DFT results

Within DFT (PBEsol), CuInSn$_6$ (space group R-3) is found to have a near-Fermi-level density of states (DOS, window half-width ≈ 0.2 eV) of 0.498 states/eV per atom.
Within DFT (PBEsol), AlRu$_7$ (space group Fm-3m) is found to have a near-Fermi-level density of states (DOS, window half-width ≈ 0.2 eV) of 1.138 states/eV per atom.
BiGaCl$_6$ (space group R-3) was studied in DFT (r2SCAN), where its single-crystal elastic constant C33 equals 60.37 GPa, its single-crystal elastic constant C44 equals 27.50 GPa, its Voigt-Reuss-Hill Poisson ratio ν$_{VRH}$ equals 0.238, its polycrystalline longitudinal sound velocity equals 3.662 km s⁻¹, its polycrystalline transverse sound velocity equals 2.148 km s⁻¹ and its Θ$_D$ (elastic) equals 242.4 K.
Mn$_2$CoPd$_3$ (space group Cmmm) was studied in DFT (r2SCAN), where its near-Fermi-level density of states (DOS, window half-width ≈ 0.2 eV) equals 0.640 states/eV per atom, its near-E$_F$ spin polarization equals -59.04 % and its maximum spin magnetic moment on a single atom equals 4.037 μ_B.
Within PET-OMAD-S (machine-learned potential), K2CdSiTe4 (space group Fmm2) is found to have a V/N of 31.6 Å³ per atom.
CoTiAl$_6$ (space group P-6m2) was studied in MACE-MPA-0 (machine-learned potential), where its Hill-averaged shear modulus G$_H$ equals 51.27 GPa, its isotropic Young's modulus in the Voigt–Reuss–Hill (VRH) scheme equals 134.5 GPa, its single-crystal elastic constant C11 equals 189.6 GPa, its single-crystal elastic constant C12 equals 116.7 GPa, its single-crystal elastic constant C13 equals 58.33 GPa and its single-crystal elastic constant C33 equals 226.1 GPa.
Within DFT (LDA), SrIr$_2$B$_2$ (space group Fddd) (+4.5% biaxial strain in the (001) plane, other dimensions held) is found to have a theoretical bandgap of 0.00 eV.
wurtzite cadmium(II) sulfide (space group P6$_3$mc) (+4.5% shear strain between [0001] and [11-20]) was studied in hybrid DFT (HSE06), where its average nearest-neighbor distance ⟨d$_{NN}$⟩ equals 2.547 Å, its minimum first-shell distance around Cd equals 2.547 Å and its longest Cd–neighbour distance in the first coordination sphere equals 2.557 Å.
Ba2Sr2PbGeS8 (space group Pm) was studied in DFT (PBEsol), where its enthalpy of formation equals -1.36 eV atom⁻¹.
CsNaMg$_2$P$_2$ (space group P4mm) was studied in hybrid DFT (HSE06), where its lattice parameter along the a axis equals 4.368 Å, its c lattice constant equals 8.528 Å, its density equals 2.719 g cm⁻³ and its average nearest-neighbor distance ⟨d$_{NN}$⟩ equals 2.857 Å.
MoFeSr2O6 (space group P4/mmm) was studied in DFT (r2SCAN) (remark: doubtful), where its enthalpy of formation equals -2.59 eV atom⁻¹.
Sn$_3$Se$_4$ (space group C2/m) was studied in OFR2, where its near-Fermi-level density of states (DOS, window half-width ≈ 0.2 eV) equals 0.405 states/eV per atom.
Within DFT (PBEsol), MoPdSe4 (space group P21/c) is found to have an enthalpy of formation of -0.32 eV atom⁻¹.
RuRhCo$_2$Al$_4$ (space group I4/mmm) was studied in DFT (PBEsol) (remark: without LO-TO splitting), where its highest phonon wavenumber at q = 0 (without LO–TO splitting) equals 416 1/cm.
Within DFT (PBEsol), IrYF$_6$ (space group R-3) (remark: doubtful) is found to have an effective mass of electrons of 1.15 mₑ.
Within BEEF-vdW, RuNb$_3$C$_2$N$_2$ (space group P3m1) is found to have an enthalpy of formation of -0.35 eV atom⁻¹.